Formula, Symmetry, Method, Remark, Result
orthorhombic K₂PtAs₂, Cmcm, HSE06, -, calculated electronic band gap 0.00 eV
monoclinic Sc₂FeAlSi, C2/m, r2SCAN, -, calculated electronic band gap 0.00 eV
tetragonal SrRuSi, P4/nmm, r2SCAN, -, incompressibility 34 GPa
Li8Ni19O27, R3m, r²SCAN+U, the magnetic order is undecided, magnetic moment 0.56 μB per atom
orthorhombic Gd₂Ni₂In, Cmmm, r2SCAN, -, formation enthalpy -0.48 eV atom⁻¹
NaBiCo2O6, R3, r2SCAN, -, mass density 6.87 g/cc; energy relative to competing phases 105 meV/atom; cohesion energy 4.23 eV atom⁻¹
orthorhombic YFe₆Al₆, Immm, r2SCAN, -, magnetic moment 0.94 μB per atom
BaPbHgF6, P-6, r2SCAN, -, formation enthalpy -2.75 eV atom⁻¹